Computed values

According to r2SCAN+rVV10, SnRhYb (No. 189) has an enthalpy of formation of -0.84 eV per atom.
According to r²SCAN, Cu3AsSe3S (No. 8) has an enthalpy of formation of -0.22 eV per atom.
At the r²SCAN level, pyrite-type ruthenium dioxide shows an enthalpy of formation of -1.12 eV per atom. Experiment gives RuO2 (tetragonal, P42/mnm) a formation enthalpy of -305 kJ/mol (298 K).
At the r2SCANh level, Bi7TlGe6O24 (No. 146) shows an enthalpy of formation of -1.53 eV per atom.
According to r2SCAN+rVV10, Cu2BaO2 (No. 141) has an enthalpy of formation of -1.52 eV per atom.
According to r²SCAN, YInS3 (P21/m) has an enthalpy of formation of -1.53 eV per atom.
At the r²SCAN level, AuMgY (No. 189) shows an enthalpy of formation of -0.74 eV per atom.
According to r²SCAN, Sc4Pd2In5 (Pbam) has an enthalpy of formation of -0.64 eV per atom.